Computed values

Ca2Ga4PtZn3 [P-4m2, #115], neutral platinum-on-gallium antisite (Pt(Ga)) (site 2 of 3), 30-atom simulation cell / r²SCAN+SOC / density of states within about 0.4 eV of the Fermi level: 0.404 states/eV per atom
Co13Pd [Cm], neutral Co vacancy (site 3 of 13), 42-atom cell / DFT (PBEsol) / density of states within about 0.4 eV of the Fermi level: 0.996 states/eV per atom / spin polarisation near the Fermi level: -55.52 % / net spin moment of the cell: 62.9 μB / largest spin moment on one atom: 1.766 μB
AuCu4Gd [F-43m, #216], zinc atom occupying a copper lattice site (Zn(Cu)), 1 in every 16 substituted / HISS / density of states within about 0.4 eV of the Fermi level: 0.335 states/eV per atom / spin polarisation near the Fermi level: -10.91 % / net spin moment of the cell: 28.6 μB / largest spin moment on one atom: 7.085 μB
YHf3N4 [P63/mmc] / hybrid DFT (HSE06) / density of states within about 0.4 eV of the Fermi level: 0.236 states/eV per atom
SnGe [P-4m2] / DFT (LDA) / density of states within about 0.4 eV of the Fermi level: 0.101 states/eV per atom
AlCuZr [Imma, #74], hafnium atom occupying a zirconium lattice site (Hf(Zr)), 25% Hf substitution / WC / density of states within about 0.4 eV of the Fermi level: 0.936 states/eV per atom
Ba2SrZn [P4/mmm, #123] / DFT (r2SCAN) / density of states within about 0.4 eV of the Fermi level: 1.042 states/eV per atom
Co3Ti4 [P63/m, #176] / MS-B86bl / density of states within about 0.4 eV of the Fermi level: 0.638 states/eV per atom
GaAl6P3As4 [P-1], neutral P-on-As antisite (next to 5 Al and 1 Ga), 28-atom cell / hybrid DFT (HSE06) / density of states within about 0.4 eV of the Fermi level: 0.293 states/eV per atom
Al3LaPd2 [P6/mmm, #191] / DFT (PBEsol) / density of states within about 0.4 eV of the Fermi level: 0.488 states/eV per atom
AgCa2 [I4/mmm, #139], magnesium atom occupying a silver lattice site (Mg(Ag)), 1 in every 9 substituted / rMS-RPBEl / density of states within about 0.4 eV of the Fermi level: 0.822 states/eV per atom
Al5Ru8Ti3 [I4mm, #107], neutral ruthenium vacancy defect (v(Ru)) (site 4 of 4), 32-atom simulation cell / DFT (PBEsol) / density of states within about 0.4 eV of the Fermi level: 0.624 states/eV per atom
Mo2NbTe8W [P-6m2, #187] / BEEF-vdW / density of states within about 0.4 eV of the Fermi level: 0.360 states/eV per atom
Al5NiRh6 [Cmmm, #65] / hybrid DFT (HSE06) / density of states within about 0.4 eV of the Fermi level: 0.135 states/eV per atom / spin polarisation near the Fermi level: -10.06 % / largest spin moment on one atom: 1.421 μB
RuSn2 [I4/mcm, #140] / DFT (r2SCAN) / density of states within about 0.4 eV of the Fermi level: 0.609 states/eV per atom
Cs2IrF6 (cesium hexafluoroiridate(IV)) [Fm-3m, #225], neutral iridium vacancy defect (v(Ir)), 36-atom simulation cell / r²SCAN+D3(BJ) / density of states within about 0.4 eV of the Fermi level: 0.694 states/eV per atom / spin polarisation near the Fermi level: -81.74 % / net spin moment of the cell: 7 μB / largest spin moment on one atom: 1.017 μB
S6TiV5 [P-31m, #162] / DFT (r2SCAN) / density of states within about 0.4 eV of the Fermi level: 0.768 states/eV per atom
SrSc2FeO6 [R-3], Co substituting for Fe, 1 in 4 / r²SCAN+rVV10 / density of states within about 0.4 eV of the Fermi level: 0.158 states/eV per atom / spin polarisation near the Fermi level: 62.84 % / net spin moment of the cell: 15 μB / largest spin moment on one atom: 3.074 μB
Ga4Mg5Zn [P4/mmm, #123], neutral gallium vacancy defect (v(Ga)) (site 2 of 2), 40-atom simulation cell / hybrid DFT (HSE06) / density of states within about 0.4 eV of the Fermi level: 0.319 states/eV per atom
Ba3Ge2Si2 [Immm], As substituting for Si, 1 in 10 / optB88-vdW / density of states within about 0.4 eV of the Fermi level: 0.525 states/eV per atom
Mg3AgZn8 [P3m1] / HSEsol / density of states within about 0.4 eV of the Fermi level: 0.198 states/eV per atom
CNSc4Se2 [P2/m, #10], neutral nitrogen-on-carbon antisite (N(C)), 32-atom simulation cell / hybrid DFT (HSE06) / density of states within about 0.4 eV of the Fermi level: 0.265 states/eV per atom
CN2Nb3 [R32, #155], antimony atom occupying a niobium lattice site (Sb(Nb)) (site 1 of 2), 1 in every 24 substituted / MVS / density of states within about 0.4 eV of the Fermi level: 0.353 states/eV per atom
AgSe3Sn2Te [R-3m, #166] / SCAN+rVV10 / density of states within about 0.4 eV of the Fermi level: 0.389 states/eV per atom